chromium tantalum niobium carbide (Cr₂TaNbC₄) [Imma], Imma ordering, 46% unlike pairs by GGA-PBEsol -> volume 9.7 Å³/atom
intermetallic SrAu₅Zn [I4̄m2], at p = 10 GPa by r²SCAN (remark: doubtful) -> density of states within about 0.2 eV of the Fermi level 0.375 states/eV per atom
silver aluminum telluride (AgAlTe₂) [I4̄2d] by r²SCAN -> mean electron effective mass 0.14 m_e
IrRu [P-3m1] by HSEsol -> density of states within about 0.2 eV of the Fermi level 0.752 states/eV per atom
K2PdSe2 [Cmc21], on the lattice of K2PdS2 by DFT-LDA (remark: doubtful) -> hole mass (harmonic mean over directions) 2.369 m_e
intermetallic IrCoRhAl₄ [Amm2], biaxially strained by +1% in the (001) plane by PET-OMat-S (machine-learned potential) -> energy relative to the unstrained cell 2.624 meV/atom, mean in-plane stress, positive in tension 2.868 GPa
As₄N₆O [Pnnm], in the unit cell of P₄N₆O by HSE -> calculated band gap 3.68 eV
yttrium germanide (YGe₂) [I4/mmm] by PET-OMAD-S (machine-learned potential) -> energy relative to the AlB2 type structure 115.3 meV/atom
CaPbTl₂Se₂I₂ [R3m], in the unit cell of CaPbTl₂Se₂Br₂ by r2SCAN+rVV10 -> mean distance to the nearest neighbour 3.030 Å, mean distance from the I site to its 3 nearest neighbours 3.221 Å
Y2AuCd [Fm-3m] by GGA-PBEsol -> density 8.587 g/cm³, mean distance to the nearest neighbour 3.128 Å, lattice constant a 7.223 Å, mean distance from the Cd site to its 8 nearest neighbours 3.128 Å
InB₆As₇ [R3] by GGA-PBEsol (remark: without LO-TO splitting) -> highest zone-center phonon frequency 657 cm-1
Mg₄ZnSeTe₄ [Cm], biaxially strained by +0.75% in the (001) plane by GGA-PBEsol -> mean electron effective mass 0.15 m_e
InGa4As3Bi2 [R3m] by GGA-PBEsol -> volume 27.3 Å³/atom
beryllium ruthenium germanide (Be₄RuGe) [F4̄3m] by r²SCAN -> volume 9.5 Å³/atom
NpS2 [P4/nmm] by MACE-MPA-0 (machine-learned potential) -> bulk modulus 86 GPa
CsGaBr6 [P1] by EV93 (remark: doubtful) -> hole mass (harmonic mean over directions) 2.167 m_e
zirconium sulfide (Zr₂S) [P6₃/mmc] by OFR2 -> density of states within about 0.2 eV of the Fermi level 0.417 states/eV per atom
C₂H₃P [Cmc2₁], in the unit cell of C₂H₃As by DFT-LDA -> mean electron effective mass 1.04 m_e
calcium copper oxide (CaCu₂O₃) [Pmmn] by PET-OMat-S (machine-learned potential) -> volume 12.7 Å³/atom
Cs4Na2SbP [P-6m2] by PET-MAD-S 1.6 (machine-learned potential) -> bulk modulus 12 GPa
cubic spinel CuRh₂O₄ by HSE -> net magnetic moment 0.14 μB/atom
intermetallic IrSn₂ [Fm3̄m], +1.5% biaxial strain in (110), no Poisson relaxation by HSE12s -> density of states within about 0.2 eV of the Fermi level 0.370 states/eV per atom, mean Fermi velocity 8.533 10⁵ m/s
scandium aluminum nitride (ScAl₄N₅) [Immm] by MACE-MPA-0 (machine-learned potential) (remark: without LO-TO splitting) -> highest zone-center phonon frequency 729 cm-1
intermetallic Ag₈InSn₂ [C2/m] by HSE -> density of states within about 0.4 eV of the Fermi level 0.260 states/eV per atom
intermetallic Ti₃Fe₄Ga [P4/mmm], +4.5% biaxial strain in (001), no Poisson relaxation by TM -> reflectance at 589 nm 58.56 %, refractive index at 589 nm 4.729, extinction coefficient at 589 nm 3.581, refractive index at 193 nm 1.256, extinction coefficient at 193 nm 2.299
BaGe₃O₄ [P6̄2c] by r²SCAN -> density 5.124 g/cm³, mean distance to the nearest neighbour 2.016 Å, lattice constant a 7.417 Å, lattice constant c 5.704 Å, mean distance from the Ge site to its 3 nearest neighbours 1.937 Å
SbAs₅S₃Se₆ [Cm], [100] axis strained uniaxially by -1.5% by rev-vdW-DF2 -> energy relative to the unstrained cell 1.505 meV/atom, uniaxial stress, positive in tension -1.366 GPa
niobium carbide (NbC) [P6₃/mmc] by TPSS (remark: doubtful: it includes the strain energy of another functional's geometry) -> energy relative to the rocksalt structure 16.84 meV/atom
TaMo4Se10 [P1] by GFN1-xTB (tight binding) -> density of states within about 0.4 eV of the Fermi level 0.620 states/eV per atom
intermetallic Mn₅Pt [Cmmm] by GGA-PBEsol -> formation energy -0.12 eV/atom
Ag₄C₄N₄Te₃S [Pm], biaxially strained by +4.5% in the (001) plane by evGW0@r2SCAN (remark: doubtful) -> extinction coefficient at 589 nm 0.000
intermetallic Nb₅W₂ [R3̄m] by r2SCAN+SOC -> density of states within about 0.2 eV of the Fermi level 0.978 states/eV per atom